C6H6N4O2 (No. 2), +2% biaxial strain parallel to (100), zero out-of-plane strain by rVV10 (remark: doubtful) => average electron effective mass 2.49 m₀
Ga3Al2P4As (No. 160) by LAK => average electron effective mass 0.39 m₀
LiBa2CuAs2 (P-6m2) by r²SCAN => average electron effective mass 0.61 m₀
BaSrPb2Se4 (No. 10) by r²SCAN => average electron effective mass 0.25 m₀
Rb2Ge2Se5 (No. 14), same cell size and shape as K2Ge2Se5 by vdW-DF-C09 => average electron effective mass 0.32 m₀
WSe2 (No. 187), under 1.5 GPa by rev-vdW-DF2 => average electron effective mass 0.47 m₀
AgNCO (P21/m), at 4.5 GPa by GLLB-SC => average electron effective mass 1.36 m₀
BAlN2 (No. 29), (001) plane strained biaxially by -3% by r²SCAN => average electron effective mass 0.52 m₀
Ge2SeTe (Pmn21) by PBEsol => average electron effective mass 0.32 m₀
alpha-B by r²SCAN => average electron effective mass 0.64 m₀; vs lab value: B (β-rhombohedral, R-3m): electron mass 4.5 m_e
rutile (TiO2) by r2SCAN+D3(BJ) => average electron effective mass 0.88 m₀; vs lab value: TiO2 (anatase, I41/amd): electron mass 1 m_e (approximate)
Hf2MoWO10 (No. 6) by r²SCAN => average electron effective mass 0.98 m₀
KNaMnCl6 (No. 149) by HISS (remark: doubtful) => average electron effective mass 3.03 m₀
SiP2O6F2 (No. 147) by HLE16 => average electron effective mass 0.89 m₀
Zn6Hg2S6TeSe (Imm2), +1.6% biaxial strain in the (001) plane, other dimensions held by HSE06 => average electron effective mass 0.15 m₀
LaSn2BiO6 (No. 148) by r²SCAN => average electron effective mass 0.84 m₀
HfSnO4 (No. 115), under 6 GPa by PBEsol => average electron effective mass 0.30 m₀
NaBaHgSb (No. 216) by LDA => average electron effective mass 0.16 m₀
Ca3Mg6Sb2NAs3 (No. 157) by PBEsol => average electron effective mass 0.16 m₀
MgBeZn2Te4 (P3m1) by PBEsol+D3(BJ) => average electron effective mass 0.13 m₀
MgScNO (No. 57), under 1.5 GPa by LAK => average electron effective mass 0.70 m₀
β-TeO3, -2.4% [0001] uniaxial strain by r²SCAN => average electron effective mass 0.55 m₀
C22H12Se4 (No. 2), same cell size and shape as C22H12S4 by PBEsol+D3(BJ) => average electron effective mass 1.69 m₀
Ga4Al2As3P3 (No. 156) by WC => average electron effective mass 0.10 m₀